| formula | symmetry | theory | on-site magnetic moment m_Cu [Bohr magnetons] |
|---|---|---|---|
| tetragonal K$_3$Cu$_2$MgF$_9$ | P4/mmm, No. 123 | r2SCAN | 0.77 |